We ran r2SCAN+rVV10 on rhombohedral YB (R-3m, no. 166) and found that its exfoliation energy is 127.7 meV/Å², its exfoliation energy is 308 meV/atom, its layer states at Fermi level is 0.78 per eV per atom, its layer work function is 3.86 eV and its layer thickness between outermost nuclei is 3.78 Å.

We ran r2SCAN+rVV10 on rhombohedral Ba2Ni2Ir (R-3m, no. 166) and found that its exfoliation energy is 40.2 meV/Å², its exfoliation energy is 125 meV/atom, its layer states at Fermi level is 0.55 per eV per atom, its layer work function is 2.79 eV and its layer net moment is 0.77 μB per formula unit.

We ran r2SCAN+rVV10 on trigonal AgCu2Se2 (P-3m1, no. 164) and found that its exfoliation energy is 21.4 meV/Å², its exfoliation energy is 57 meV/atom, its exfoliation energy from a better stacking is 24.1 meV/Å², its layer states at Fermi level is 0.42 per eV per atom and its layer work function is 5.74 eV.

We ran r2SCAN+rVV10 on orthorhombic Ca4AgN (Cmcm, no. 63) and found that its exfoliation energy is 57.6 meV/Å², its exfoliation energy is 159 meV/atom, its exfoliation energy from a better stacking is 66.4 meV/Å², its layer states at Fermi level is 0.44 per eV per atom and its layer work function is 3.05 eV.

We ran r2SCAN+rVV10 on orthorhombic InSbSe3 (Cmc21, no. 36) and found that its exfoliation energy is 17.0 meV/Å², its exfoliation energy is 46 meV/atom and its exfoliation energy from a better stacking is 18.0 meV/Å².

We ran r2SCAN+rVV10 on Ta2CSb2 (R-3m) and found that its exfoliation energy is 23.6 meV/Å², its exfoliation energy is 43 meV/atom, its exfoliation energy from a better stacking is 28.5 meV/Å², its layer states at Fermi level is 0.41 per eV per atom and its layer work function is 4.56 eV.

We ran r2SCAN+rVV10 on rhombohedral GdH2Br (R-3m, no. 166) and found that its exfoliation energy is 15.0 meV/Å², its exfoliation energy is 23 meV/atom, its layer ionisation energy is 5.73 eV and its layer electron affinity is 3.83 eV.

When monoclinic Ta2Te2Se (C2/m, no. 12) is calculated with r2SCAN+rVV10, the exfoliation energy is 24.2 meV/Å², the exfoliation energy is 86 meV/atom, the layer states at Fermi level is 0.24 per eV per atom, the layer band overlap is 0.10 eV and the layer work function is 4.86 eV.

When trigonal GeAtBr (P3m1, no. 156) is calculated with r2SCAN+rVV10, the exfoliation energy is 15.3 meV/Å², the exfoliation energy is 77 meV/atom, the layer step in vacuum level is 0.80 eV and the layer thickness between outermost nuclei is 3.39 Å.

We ran r2SCAN+rVV10 on monoclinic ordered CdI0.5Cl1.5 (C2/m, no. 12) and found that its exfoliation energy is 10.4 meV/Å², its exfoliation energy is 46 meV/atom, its layer ionisation energy is 6.79 eV and its layer electron affinity is 3.42 eV.

We ran r2SCAN+rVV10 on monoclinic MnCrSe4 (P2/m, no. 10) and found that its exfoliation energy is 25.2 meV/Å², its exfoliation energy is 91 meV/atom, its layer states at Fermi level is 0.30 per eV per atom, its layer work function is 5.86 eV and its layer net moment is 5.37 μB per formula unit.

We ran r2SCAN+rVV10 on rhombohedral PtSeS (R-3m, no. 166) and found that its exfoliation energy is 20.0 meV/Å², its exfoliation energy is 75 meV/atom, its exfoliation energy from a better stacking is 22.2 meV/Å² and its layer step in vacuum level is 0.74 eV.

We ran r2SCAN+rVV10 on orthorhombic C6H6N4Ni (Pbcn, no. 60) and found that its exfoliation energy is 15.4 meV/Å², its exfoliation energy is 29 meV/atom, its layer ionisation energy is 4.73 eV, its layer electron affinity is 2.50 eV and its layer thickness between outermost nuclei is 4.87 Å.

When monoclinic Cr2TiTe6 (C2/m, no. 12) is calculated with r2SCAN+rVV10, the exfoliation energy is 21.1 meV/Å², the exfoliation energy is 86 meV/atom, the exfoliation energy from a better stacking is 23.7 meV/Å², the layer states at Fermi level is 0.30 per eV per atom and the layer work function is 5.42 eV.

We ran r2SCAN+rVV10 on monoclinic HgAs2S4 (C2/m, no. 12) and found that its exfoliation energy is 25.1 meV/Å², its exfoliation energy is 96 meV/atom, its layer ionisation energy is 5.56 eV and its layer electron affinity is 3.74 eV.

We ran r2SCAN+rVV10 on orthorhombic ErSeI (Pmmn, no. 59) (remark: 4f levels left out) and found that its exfoliation energy is 12.7 meV/Å², its exfoliation energy is 49 meV/atom, its layer ionisation energy is 6.56 eV, its layer electron affinity is 3.82 eV and its layer thickness between outermost nuclei is 6.58 Å.